Computed values

- alpha-GaN, complex of O incorporated on the N sublattice and F incorporated on the N sublattice, lowest-energy configuration for each charge state: DD-r2SCAN (remark: not checked against measurements) lowest principal value of the defect elastic dipole, q = +1, Fermi energy at the valence-band maximum (expansion positive) -3.4 eV, middle eigenvalue of the elastic dipole tensor, charge state +1, EF at the valence band maximum (positive for lattice expansion) 9.0 eV, largest eigenvalue of the defect force-dipole tensor at charge +1, with the Fermi level at the valence band edge (positive when the defect expands the lattice) 16.1 eV
- bixbyite In2O3, Ru interstitial defect, in the most stable geometry along its diffusion pathway: r²SCAN (remark: the supercell may bias an open shell's anisotropy; a doubtful electronic state; not checked against measurements) lowest principal value of the defect elastic dipole, q = +2, Fermi energy at the valence-band maximum (expansion positive) 9.9 eV, middle eigenvalue of the elastic dipole tensor, charge state +2, EF at the valence band maximum (positive for lattice expansion) 9.9 eV, largest eigenvalue of the defect force-dipole tensor at charge +2, with the Fermi level at the valence band edge (positive when the defect expands the lattice) 11.1 eV
- 4H-SiC, complex of a N interstitial defect and a H interstitial defect, lowest-energy configuration for each charge state: r²SCAN (remark: not checked against measurements) lowest principal value of the defect elastic dipole, q = +1, Fermi energy at the valence-band maximum (expansion positive) 7.5 eV, middle eigenvalue of the elastic dipole tensor, charge state +1, EF at the valence band maximum (positive for lattice expansion) 12.5 eV, largest eigenvalue of the defect force-dipole tensor at charge +1, with the Fermi level at the valence band edge (positive when the defect expands the lattice) 31.9 eV
- c-Si, complex of a F interstitial defect and an As substitutional, lowest-energy configuration for each charge state: HSE06 (remark: the pair may not be bound) lowest principal value of the defect elastic dipole, q = +2, Fermi energy at the valence-band maximum (expansion positive) 5.6 eV, middle eigenvalue of the elastic dipole tensor, charge state +2, EF at the valence band maximum (positive for lattice expansion) 5.8 eV, largest eigenvalue of the defect force-dipole tensor at charge +2, with the Fermi level at the valence band edge (positive when the defect expands the lattice) 17.9 eV
- β-Si3N4, O interstitial defect, lowest-energy configuration for each charge state: r²SCAN (remark: a doubtful state; not checked against measurements) lowest principal value of the defect elastic dipole, q = -2, Fermi energy at the valence-band maximum (expansion positive) -0.7 eV, middle eigenvalue of the elastic dipole tensor, charge state -2, EF at the valence band maximum (positive for lattice expansion) 2.9 eV, largest eigenvalue of the defect force-dipole tensor at charge -2, with the Fermi level at the valence band edge (positive when the defect expands the lattice) 16.2 eV
- cubic Sc2O3 in Ia-3, Sc vacancy, lowest-energy configuration for each charge state: r²SCAN (remark: the supercell may bias an open shell's anisotropy; not checked against measurements) algebraically smallest eigenvalue of Pij, the elastic dipole tensor, in the 0 charge state (positive if the crystal expands) -4.1 eV, intermediate principal elastic dipole component, charge 0 (sign convention: positive = expansive) 6.7 eV, largest principal value of the elastic dipole tensor in charge state 0 (positive for lattice expansion) 9.2 eV
- alpha-Al2O3, complex of the Al vacancy and F incorporated on the O sublattice, lowest-energy configuration for each charge state: HSEsol (remark: the supercell may bias an open shell's anisotropy; not checked against measurements) algebraically smallest eigenvalue of Pij, the elastic dipole tensor, in the 0 charge state (positive if the crystal expands) 3.2 eV, intermediate principal elastic dipole component, charge 0 (sign convention: positive = expansive) 6.4 eV, largest principal value of the elastic dipole tensor in charge state 0 (positive for lattice expansion) 7.9 eV
- m-HfO2, Cu incorporated on the Hf sublattice, lowest-energy configuration for each charge state: DD-r2SCAN (remark: the supercell may bias an open shell's anisotropy; not checked against measurements) lowest principal value of the defect elastic dipole, q = -2, Fermi energy at the valence-band maximum (expansion positive) -0.6 eV, middle eigenvalue of the elastic dipole tensor, charge state -2, EF at the valence band maximum (positive for lattice expansion) 3.1 eV, largest eigenvalue of the defect force-dipole tensor at charge -2, with the Fermi level at the valence band edge (positive when the defect expands the lattice) 8.7 eV